Computed values

According to r²SCAN+rVV10, CdSbSe$_{2}$Cl (C2/m, no. 12) has a m$_{e}$*[010] of 0.15 m₀, an electron effective mass along [001] of 0.40 m₀ and an effective electron mass along a* of 0.96 m₀. At the r²SCAN+U level, Y$_{2}$NiCoO$_{6}$ (R-3, no. 148) shows a conduction-band effective mass parallel to the ab plane of 1.7 m₀ and an electron effective mass along [001] of 0.91 m₀. At the r2SCAN level, K$_{2}$Np(BO$_{3}$)$_{2}$ (R-3m, no. 166) shows a conduction-band effective mass parallel to the ab plane of 12 m₀. According to r²SCAN+rVV10, PtTeIBr (P2$_{1}$/m, no. 11) has an effective mass m$_{n}$* for electrons 17° away from the a axis of 0.28 m₀, a m$_{e}$*[010] of 0.35 m₀ and an electron m* at 17° relative to the a–b plane normal of 0.60 m₀. According to r²SCAN+rVV10, Rb$_{2}$ScNpTe$_{4}$ (P2/m, no. 10) has a m$_{e}$*[010] of 0.35 m₀, an electron effective mass at 10° from [101] of 0.88 m₀ and an electron effective mass at 2° from [10−1] of 1.8 m₀. At the r²SCAN+rVV10 level, BaEuI$_{2}$Br$_{2}$ (P2/c, no. 13) shows an electron effective mass at 15° from [101] of 0.70 m₀, an electron effective mass at 13° from [10−1] of 1.1 m₀ and a m$_{e}$*[010] of 1.6 m₀. According to r²SCAN+rVV10, Fr$_{3}$Sn$_{2}$Br$_{7}$ (I4/mmm, no. 139) has a conduction-band effective mass parallel to the ab plane of 0.17 m₀ and an electron effective mass along [001] of 9.1 m₀. At the r2SCAN level, potassium borohydride (R-3m, no. 166) shows a conduction-band effective mass parallel to the ab plane of 0.63 m₀ and an electron effective mass along [001] of 0.62 m₀. At the r2SCAN level, Li2NdTmSe4 (P2/m) shows a m$_{e}$*[010] of 0.40 m₀, an out-of-plane (⊥ ab) electron effective mass m* of 0.44 m₀ and an electron effective mass along a of 0.63 m₀. At the r²SCAN+rVV10 level, Ba8AgAs5 (I-4) shows a conduction-band effective mass parallel to the ab plane of 9.7 m₀ and an electron effective mass along [001] of 0.51 m₀. According to r²SCAN+rVV10, LiCmPo$_{2}$ (R-3m, no. 166) has a conduction-band effective mass parallel to the ab plane of 0.39 m₀ and an electron effective mass along [001] of 0.64 m₀. According to r²SCAN+rVV10, ordered ZnTe$_{0.5}$Se$_{0.5}$ (Cm, no. 8) has an electron m* at 33° relative to the a–b plane normal of 0.13 m₀, a m$_{e}$*[010] of 0.13 m₀ and an effective mass m$_{n}$* for electrons 33° away from the a axis of 0.13 m₀. At the r²SCAN+U level, VSe2O6 (P4cc) shows a conduction-band effective mass parallel to the ab plane of 38 m₀ and an electron effective mass along [001] of 2.4 m₀. At the r2SCAN level, K$_{2}$Cd$_{2}$Si$_{2}$O$_{7}$ (P-31m, no. 162) shows a conduction-band effective mass parallel to the ab plane of 0.41 m₀ and an electron effective mass along [001] of 0.46 m₀. At the r²SCAN+rVV10 level, C$_{18}$H$_{17}$Cl$_{2}$NO$_{5}$ (P1, no. 1) shows an electron effective mass at 14° from the b axis of 1.2 m₀ and an electron eff. mass (18° off the (100) normal) of 7.8 m₀. At the r²SCAN+rVV10 level, CaGa$_{2}$Cl$_{8}$ (C2/m, no. 12) shows an electron eff. mass (6° off the (100) normal) of 0.47 m₀, an electron m* at 6° relative to the c axis of 0.72 m₀ and a m$_{e}$*[010] of 0.75 m₀. At the r2SCAN level, Ba$_{3}$FeN$_{3}$ (P6$_{3}$/m, no. 176) shows a conduction-band effective mass parallel to the ab plane of 2.8 m₀ and an electron effective mass along [001] of 1.4 m₀. According to r²SCAN+rVV10, C$_{17}$H$_{13}$BrO$_{2}$Se (P-1, no. 2) has an effective mass m$_{n}$* for electrons 14° away from the a axis of 1.4 m₀, an electron effective mass at 2° from [101] of 2.2 m₀ and a m$_{e}$* at 2° from the (010) plane normal of 4.5 m₀. According to r2SCAN, δ′-strontium metasilicate has an electron eff. mass (20° off the (100) normal) of 0.43 m₀, a m$_{e}$*[010] of 0.45 m₀ and an electron m* at 20° relative to the c axis of 0.46 m₀. According to r²SCAN+rVV10, C$_{8}$H$_{4}$Cu$_{3}$IN$_{8}$ (C2/m, no. 12) has a m$_{e}$*[010] of 3.4 m₀, an electron eff. mass (10° off the (100) normal) of 9.7 m₀ and an electron m* at 10° relative to the c axis of 18 m₀. At the r²SCAN+U+rVV10 level, C$_{6}$H$_{8}$FeKN$_{3}$O$_{10}$ (P2/c, no. 13) shows an electron effective mass along [001] of 1.7 m₀, a m$_{e}$*[010] of 2.5 m₀ and an effective electron mass along a* of 37 m₀. At the r2SCAN level, Ra$_{2}$NbF$_{8}$ (Cm, no. 8) shows an electron effective mass along [001] of 9.2 m₀. According to r²SCAN+rVV10, (NH$_{4}$)$_{2}$CuCl$_{4}$·2H$_{2}$O (P4$_{2}$/mnm, no. 136) has a conduction-band effective mass parallel to the ab plane of 22 m₀ and an electron effective mass along [001] of 32 m₀. At the r²SCAN+U level, KMn$_{6}$(P$_{3}$O$_{10}$)(P$_{2}$O$_{7}$)$_{2}$ (P2$_{1}$/m, no. 11) shows an electron eff. mass (8° off the (100) normal) of 0.48 m₀, a m$_{e}$*[010] of 0.49 m₀ and an electron m* at 8° relative to the c axis of 0.50 m₀.